First-principles data

Crystal, Theory, Enthalpy of formation [eV atom⁻¹], observed
beta-LiPb, GGA-PBEsol, -0.3, "formation enthalpy = -61.2 kJ/mol, or -0.317 eV/atom (β-brass type, 298 K)"